{"compound": "Au₄Ca₅Pd", "space_group": "P4/mmm", "method": "r2SCAN", "wavelength of the reflectance dip [nm]": 520, "dip reflectance [%]": 48}
{"compound": "BaNi₂SbSn", "space_group": "P4/nmm", "method": "r2SCAN", "wavelength of the reflectance dip [nm]": 460, "dip reflectance [%]": 29}
{"compound": "Ag₅Al₆Zn", "space_group": "C2/m", "method": "r2SCAN", "wavelength of the reflectance dip [nm]": 490, "dip reflectance [%]": 70}
{"compound": "CuNi₃Sc₄", "space_group": "P4/mmm", "method": "r2SCAN", "wavelength of the reflectance dip [nm]": 560, "dip reflectance [%]": 31}
{"compound": "In₂La₃Zn", "space_group": "P4/mmm", "method": "r2SCAN", "wavelength of the reflectance dip [nm]": 650, "dip reflectance [%]": 57}
{"compound": "Rh₂VW", "space_group": "P4/mmm", "method": "r2SCAN", "wavelength of the reflectance dip [nm]": 410, "dip reflectance [%]": 59}
{"compound": "AlPdTe₂", "space_group": "R3m", "method": "r²SCAN+rVV10", "wavelength of the reflectance dip [nm]": 570, "dip reflectance [%]": 21}
{"compound": "C₂Cr₄GeIn", "space_group": "P-6m2", "method": "r2SCAN", "wavelength of the reflectance dip [nm]": 390, "dip reflectance [%]": 44}
{"compound": "YRuAl4", "space_group": "Pmma", "method": "r2SCAN", "wavelength of the reflectance dip [nm]": 440, "dip reflectance [%]": 46}
{"compound": "V2PtN", "space_group": "R-3m", "method": "r2SCAN", "wavelength of the reflectance dip [nm]": 630, "dip reflectance [%]": 62}
{"compound": "Mo₂Pd₃", "space_group": "I4/mmm", "method": "r2SCAN", "wavelength of the reflectance dip [nm]": 430, "dip reflectance [%]": 57}
{"compound": "AuNb₆Pt", "space_group": "Pm-3", "method": "r2SCAN", "wavelength of the reflectance dip [nm]": 580, "dip reflectance [%]": 63}